* Ba(C2H4O7P2)(H2O)4²⁻ ion in water solution, distorted capped trigonal prismatic, singlet, ligand bound by 3 phosphoryl O, protonated at alcohol O; ligand, in any protonation state: 1-hydroxyethane-1,1-diphosphonate: ωB97M-V/SMD//B3LYP-D4 with no outer waters Ba charge in Knizia's intrinsic atomic orbital scheme 1.83 e, IAO charge on the 1-hydroxyethane-1,1-bisphosphonate ligand -3.75 e, average intrinsic atomic orbital (IAO) charge per coordinated water molecule -0.02 e, intrinsic atomic orbital (IAO) charge of the most positive hydrogen 0.425 e